Computed values

1. C$_{14}$H$_6$N$_4$O$_7$ [P2$_1$]: r2SCAN+rVV10 electron effective mass along the a axis 10 m_e, conduction-band effective mass along b 10 m_e
2. CsAuBr₂F [#139]: r2SCAN+rVV10 in-plane (ab) electron effective mass 0.059 m_e
3. Na$_2$HoWO$_4$(PO$_4$) [Ibca]: r2SCAN meta-GGA electron effective mass along the a axis 1.9 m_e, conduction-band effective mass along b 5.7 m_e, electron effective mass along the c axis 12 m_e
4. cobalt protactinium neptunium sulfide CoPaNpS$_4$ [P$\bar{1}$]: r2SCAN meta-GGA m$_e$* (6° from [001]) 2.7 m_e, electron effective mass m$_e$* at 26° from a 4.6 m_e, effective electron mass at 18° to the b* axis 27 m_e